Calculations on CaScBi (I4/mmm) with r²SCAN+rVV10 yield a heat of formation of -0.83 eV atom⁻¹.
With r²SCAN+rVV10, we obtain for GaCd$_2$AgS$_4$ (Pmn2$_1$, orthorhombic) a crystal density of 4.76 g/cc, a signed distance to the hull of all other phases (positive above) of 0 meV/atom and an E$_{coh}$ per atom of 3.35 eV atom⁻¹. As measured, GaCd2AgS4 (Pmn21) has a density of 4.7557 g/cm³ (orthorhombic, X-ray density).
Calculations on CdSiAsP (Cc, monoclinic) with HSE06 hybrid DFT yield a heat of formation of -0.23 eV atom⁻¹.
Calculations on SnRhHo (P$\bar{6}$2m, hexagonal) with r2SCAN meta-GGA yield a K$_0$ of 119 GPa.
Calculations on Zr7W(P2O7)8 (P-1) with PBE0 (remark: the magnetic order is undecided) yield a maximum local moment m$_{max}$ of 0.92 μB and a saturation magnetization of 0.02 T.
With r2SCAN meta-GGA, we obtain for TiCaLi$_2$O$_4$ (I$\bar{4}$2m, tetragonal) a G of 37 GPa and a Young's modulus of elasticity of 96 GPa.
With HSE06 hybrid DFT, we obtain for Ti$_2$Zr$_3$Pb$_5$O$_{15}$ (Cm, monoclinic) a calculated VBM–CBM gap of 3.86 eV.
With r2SCAN meta-GGA, we obtain for GaRhCe (Pnma, orthorhombic) a crystal density of 8.71 g/cc, a signed distance to the hull of all other phases (positive above) of 26 meV/atom, an E$_{coh}$ per atom of 4.95 eV atom⁻¹ and a DOS at E$_F$ of 1.29 per eV per atom.
Calculations on the (110) surface of AlCu$_4$ (P2$_1$3, cubic) with r2SCAN meta-GGA yield a surface energy of 1.69 J m-2.
Calculations on Mg6GaSn2 (P-62m) with r2SCAN meta-GGA yield a heat of formation of -0.18 eV atom⁻¹.
With DFT (PBEsol), we obtain for InNi$_2$Y$_2$ (Cmmm, orthorhombic) a cell volume per atom of 19.7 Å³ per atom.
With r2SCAN meta-GGA, we obtain for In$_8$Ca$_{19}$N$_7$ (Fm$\bar{3}$m, cubic) a crystal density of 3.74 g/cc, a signed distance to the hull of all other phases (positive above) of -14 meV/atom, an E$_{coh}$ per atom of 3.56 eV atom⁻¹ and a DOS at E$_F$ of 0.16 per eV per atom.
With r²SCAN+rVV10, we obtain for the (105) surface of TlAc4Te3 (I4/mmm) a surface energy of 0.81 J m-2.
With r2SCAN meta-GGA, we obtain for the (312) surface of Fe$_3$ScSi$_2$ (Pmmn, orthorhombic) (slab: large) a ΔE_O* (r2SCAN) of -1.895 eV.
With r²SCANh, we obtain for Ag$_{16}$Cu$_8$OsO$_{32}$P$_7$ (P1, triclinic) a calculated VBM–CBM gap of 1.21 eV.
Calculations on ThY$_3$O$_6$ (P2$_1$/m, monoclinic) with r2SCAN meta-GGA yield an equilibrium crystal shape (ECS) elongation of 1.08, a Wulff shape flatness of 1.111, a Wulff area fraction of the main facet family of 33 %, a weighted surface energy of the Wulff shape of 1.09 J m-2, a nanoparticle formation energy (size 5 nm) of -3.595 eV atom⁻¹ and a particle sphericity from the Wulff construction of 0.91.
With r²SCAN, against HSE06's band edges, we obtain for an interstitial Ni atom in Be$_2$Si$_2$AsP$_3$ (C2, monoclinic) a donor level below the CBM of 1.31 eV and a trap depth of the deepest defect level, relative to the nearest band edge of 0.37 eV.
Calculations on the (100) surface of SnRb$_2$Te$_5$ (I4/mcm, tetragonal) with r²SCAN+rVV10 yield a valence band maximum below the vacuum level of 4.92 eV.
With HSE06 hybrid DFT, we obtain for BiPbS$_2$F (P4/nmm, tetragonal) a calculated smallest direct gap of 1.47 eV.
Calculations on the (001) surface of ZrPd5Si (P4/mmm) with RPA, on RPBE's structures yield a hydrogen adsorption energy in the random phase approximation of -0.37 eV, a CO adsorption energy (RPA) of -0.40 eV and an adsorption energy difference (H minus CO) in the random phase approximation of 0.03 eV.
Calculations on the (110) surface of YNaSi$_4$ (I$\bar{4}$m2, tetragonal) with r2SCAN meta-GGA yield a vacuum work function of 3.81 eV.
With r²SCAN+rVV10, we obtain for As$_{14}$Te$_{13}$S$_8$ (R$\bar{3}$, rhombohedral) a heat of formation of -0.03 eV atom⁻¹.
Calculations on Al$_3$Ga$_2$O$_8$ (C2/m, monoclinic) with DFT (PBEsol) yield a K$_0$ of 181 GPa.
Calculations on a Fe substitutional on Ag in chalcopyrite InAgS$_2$ with the study of a defect (r²SCAN, against HSE06's band edges) yield a defect formation energy E$_f$ (E$_F$ at midgap, most favorable chemical potentials) of 0.20 eV.
With r2SCAN meta-GGA, we obtain for Pb$_3$Co$_2$La$_9$ (P$\bar{3}$m1, trigonal) a crystal density of 7.60 g/cc, a signed distance to the hull of all other phases (positive above) of 22 meV/atom, an E$_{coh}$ per atom of 4.26 eV atom⁻¹ and a DOS at E$_F$ of 0.79 per eV per atom.
With r2SCAN meta-GGA, we obtain for the (100) surface of ZnBaGeS$_4$ (I222, orthorhombic) a surface energy of 0.26 J m-2.
With r²SCAN+rVV10, we obtain for Ge$_3$SbTe$_6$ (P2$_1$/m, monoclinic) a crystal density of 6.17 g/cc, a signed distance to the hull of all other phases (positive above) of 97 meV/atom, an E$_{coh}$ per atom of 2.98 eV atom⁻¹ and a DOS at E$_F$ of 0.24 per eV per atom.
Calculations on Cu$_5$Pt$_5$Pr$_2$ (Pmmm, orthorhombic) with r2SCAN meta-GGA yield a cell volume per atom of 16.8 Å³ per atom.
Calculations on MgCd11Zn4Se16 (I-42m) with r²SCAN+rVV10 yield a G of 17 GPa and a Young's modulus of elasticity of 47 GPa.
With r2SCAN meta-GGA, we obtain for CdInSbTe (R3m) a magnetization M of 0.00 μB/atom.
With HSE06 hybrid DFT, we obtain for UCd$_3$O$_6$ (P2$_1$/c, monoclinic) a calculated smallest direct gap of 3.58 eV and a bandgap calculated with spin–orbit coupling (SOC) of 3.31 eV.
Calculations on the (102) surface of chalcopyrite CdSiAs2 (I-42d) with r2SCAN meta-GGA (remark: on (102), next to As and Si) yield a r2SCAN dissociative adsorption energy of H$_2$ (adjacent fragments) of -1.03 eV.